Within r2SCAN ΔSCF on r2SCAN+rVV10 geometries, an S atom (in OS; bonded to O, and to Si of the surface) of reacted SOCl2 (split into OS (on Si) and 2 × Cl (on Si)) on clean Si(100)-p(2×2) surface with asymmetric dimers (adsorbed at a surface density of 0.85 × 10¹⁴ per cm²) (remark: not checked against measurements; other products may be lower) is found to have an initial-state part of the S 2p3/2 shift (relative to S bonded to O and 2 Cl in gaseous SOCl2) of -3.74 eV.